Calculated properties

[r²SCAN+rVV10] β-ZrF4(100) slab with one ZrF4 unit added, reaction Zr* + 4 F* + NH3(g) → ZrF3(NH2)(g) + HF(g) at the added Zr atom (originally bonded to 6 F), surface area of 1.54 nm² per cell (remark: this method missed its lab check on which materials etch): overall reaction energy per atom removed = 3.30 eV
[DD-PBE0 on HSE06 geometries] alpha-aluminum(III) oxide, La–Ca complex (La_Al–Ca_Al), charge 0, spin 1/2, about C1 symmetry, nucleus: Al with 6 O at 1.86 to 1.99 Å, 1.86 Å from the atom with the most spin (remark: the sign means little, as η is near 1): quadrupole coupling eQVzz/h of ²⁷Al = -2.63 MHz
[rev-vdW-DF2] α-cristobalite SiO2(101) slab bearing 4.9 single silanols (≡Si-OH) per square nanometer of surface, band of the antisymmetric Si-O stretch of O bonded to two Si (one mode per cell) at the reacting site before the step O-SiMe3* + SiCl4 → O-SiCl3* + SiMe3Cl (earlier: SiMe3(NMe2) binds at O-H and loses NMe2 as HNMe2), in-plane cell area of 1.6 nm² (remark: such values missed their lab check in r2SCAN+rVV10): harmonic wavenumber = 1042 cm-1
[HSE06 (partly with r²SCAN force constants) + T-matrix and Boltzmann transport] 4H-SiC (P63mc), Ta on C's site, 4H polytype, quasi-cubic (k) C site, charge +2, 1 unpaired electron, Ta relaxed off the site, no free-carrier scattering, averaged over directions (remark: the same calculation in r2SCAN missed its lab check on dopants that give free carriers; the defect's scattering is probably a little low; leaves out scattering by the defect's spin or reorientation; from a small supercell, whose images affect the defect strongly): threshold defect concentration (lowering the lattice thermal conductivity at 300 K by 10%) = 7.8e+17 cm⁻³, threshold defect concentration (lowering the lattice thermal conductivity at 300 K by 50%) = 1.4e+19 cm⁻³